DFT results

Compound	Method	Remark	Formation energy relative to CH4(g) and H2(g) [eV]
surface-bound CH3CCHCCH3 on aluminum-terminated RuAl(100)	rev-vdW-DF2	this method missed its lab check	4.53